Calculated properties

According to r2SCAN ΔSCF on r2SCAN+rVV10 geometries, an F atom (bonded to C, and to Hf of the surface) of intact adsorbed CF2 on hydroxyl-covered monoclinic HfO2(-111) with OH densities of 2.3 nm⁻² (terminal) and 2.3 nm⁻² (bridging) (adsorbate coverage of 0.76 per nm²) (remark: not checked against measurements; at best metastable, as a reacted form is lower; a bond of the surface opens) has a F 1s core-electron binding energy shift (ΔCEBE) relative to F bound to C in an isolated CF2 molecule of -4.59 eV, a F 1s CLS in the initial-state approximation, relative to F bonded to C in isolated CF2 molecules of -2.24 eV and a final-state component ΔE_final of the F 1s shift from F bonded to C in CF2 gas of -2.35 eV.